First-principles data

Within GAM, CdCaAsH in P63mc, no. 186 (remark: doubtful) is found to have an ε(0) of 23.0.